DFT results

crystal  case  method  remark  result
a-In-Ga-O (cation ratio In:Ga = 1:2)  O atom (neighbours Ga at 1.85 Å (which has 4 O), Ga at 1.87 Å (4 O), Ga at 1.91 Å (4 O); 2.35 Å from the defect) at an O vacancy (charge +2; the missing O was bonded to 4 Ga; nearest metals Ga at 2.1 Å, Ga at 2.1 Å, Ga at 2.1 Å, Ga at 2.2 Å and Ga at 3.3 Å)  DFT-r2SCAN  such values missed their lab check; a learned potential made the glass  electric quadrupole coupling constant C_Q of the O-17 nucleus 6.63 MHz; quadrupole asymmetry parameter η 0.38
amorphous InGaZnO₄ cooled from the melt at 270 K/ps  O atom (bonded to 1 In, 1 Ga and 1 Zn; 3.27 Å from the defect) at an O vacancy holding two H (charge +2; as one H on metal and a hydroxyl; the missing O was bonded to 2 Ga and 1 Zn; nearest metals Ga at 1.8 Å, Zn at 1.9 Å, Ga at 2.4 Å, In at 2.8 Å and Zn at 3.6 Å)  HSE06 on r2SCAN geometries  such values missed their lab check; a learned potential made the glass; includes a lasting rearrangement of the glass  electric quadrupole coupling constant C_Q of the O-17 nucleus 4.78 MHz